DFT results

| compound | space group | case | theory | remark | result |
|---|---|---|---|---|---|
| cubic BAs | F-43m, no. 216 | point defect Sr_{B} | DD-RSH-CAM | unreliable, as a larger cell changes the relaxation energy greatly; this method missed its lab check on levels | relaxation energy for hole capture in charge state -1 0.18 eV; average phonon energy for hole capture in charge state -1 39 meV |
| α-quartz SiO2 | - | (Ge_{Si} + H_{i}) complex, net spin moment: 1 μB for charge 0, 0 μB for charge -1 | DD-r2SCAN | it has rearranged away from the named sites; one charge is never the lowest (negative U); such values missed their lab check | reorganisation energy λ for q = 0, starting at the q = -1 equilibrium geometry 1.72 eV; Huang–Rhys factor in charge state 0, starting from the geometry of charge state -1 39; ħω_eff, charge state q = 0, along the 0/-1 configuration coordinate 38 meV; reorganisation energy λ for q = -1, starting at the q = 0 equilibrium geometry 2.01 eV; Huang–Rhys factor in charge state -1, starting from the geometry of charge state 0 45; ħω_eff, charge state q = -1, along the 0/-1 configuration coordinate 40 meV |
| zinc-blende InP | F-43m, no. 216 | point defect Ru_{In}, net spin moment: 1 μB for charge 0, 2 μB for charge -1 | r²SCAN | one charge would lose its carrier to a band; such values missed their lab check | reorganisation energy λ for q = 0, starting at the q = -1 equilibrium geometry 0.16 eV; Huang–Rhys factor in charge state 0, starting from the geometry of charge state -1 11; ħω_eff, charge state q = 0, along the 0/-1 configuration coordinate 13 meV; reorganisation energy λ for q = -1, starting at the q = 0 equilibrium geometry 0.16 eV; Huang–Rhys factor in charge state -1, starting from the geometry of charge state 0 10; ħω_eff, charge state q = -1, along the 0/-1 configuration coordinate 13 meV |
| diamond cubic Si | Fd-3m, no. 227 | point defect Se_{Si} | HSE | unreliable, as a larger cell changes the relaxation energy greatly | Franck-Condon shift dFC for capture of an electron by a center of charge +2 0.08 eV |